With DFT (r2SCAN), we obtain for a Zn atom (bonded to 3 O and 1 H; to 4 O without the defect; 1.87 Å from the defect) at an O vacancy holding one H (charge -1; as H on metal; the missing O was bonded to 1 In, 1 Ga and 2 Zn; nearest metals Ga at 1.7 Å, Zn at 2.0 Å, Zn at 2.4 Å, In at 3.1 Å and Ga at 3.2 Å) in a-InGaZnO₄ (remark: such values missed their lab check; a learned potential made the glass; it may ionize in a larger cell; metals trap two of the electrons, and in HSE06 such forms are almost never as stable as charge +1; the sign means little, as η is near 1) a quadrupole coupling C_Q of ⁶⁷Zn of 8.7 MHz and a field-gradient asymmetry η of 0.91.
With r2SCAN+rVV10, we obtain for SiH3(NMe2) adsorbed on fluorinated monoclinic HfO2(-111), with 18.3 F per nm² (coverage 0.76 per nm², intact) (remark: the surface is metastable, as it has a lower form; a bond of the surface opens) a shortest bond from adsorbate N to surface Hf of 2.42 Å, a largest change in Si-N bond length on adsorption of 0.113 Å, a largest change in C-N bond length on adsorption of 0.051 Å and a largest change in Si-H bond length on adsorption of -0.026 Å.
Calculations on RuO4 adsorbed on a full inhibitor layer of butanoic acid (bound by nPrCOOH + OH* → C4H7O2* + H2O; 3.4 per nm²), less one molecule per cell, on a-SiO₂ (4.1 OH/nm²) (1.45 nm² supercell, gas pressure 10 Pa) with transition-state theory on HSE06-D3(BJ)//r2SCAN+rVV10 (remark: not checked against measurements; one patch of a glass that a learned potential made; the slab has a lower form; with estimated vibrations) yield a log10 of the equilibrium fractional coverage by the intact molecule, ignoring reactions (250 °C) of -7.3.
Calculations on Ni at a (10-12)[1-210] STGB in hcp Ru (solute coverage of 1.46 nm⁻²) with DFT-PBEsol (remark: the same calculation in r2SCAN missed its lab check) yield a segregation energy from its most stable site in bulk Ru (negative if bound) (most stable site) of -0.58 eV.
Calculations on the reaction MoO2(C2H5)Cl* → MoO2Cl* + C2H5* on Mo(110) with r2SCAN+rVV10//rev-vdW-DF2 (remark: the same calculation in rev-vdW-DF2 missed its lab check; the barrier may be too low, as DFT didn't follow the whole path; an earlier saddle may be higher) yield an activation barrier from the adsorbed reactant of 0.41 eV.
Calculations on the reaction H* + H* → H2(g) (recombinative desorption) at the two atoms of the upper terrace's last dimer (Si-H and Si-H) on H-covered Si(001)-2×1 with rebonded SB steps (4.73 nm² cell) with HSE06-D3(BJ)//r2SCAN+rVV10 with a ωB97M-V cluster correction (remark: r2SCAN+rVV10 missed its lab check on barriers; a bare dimer is flat rather than buckled in some state) yield an activation barrier of 2.80 eV and a reverse barrier (from the adsorbed products) of 0.60 eV.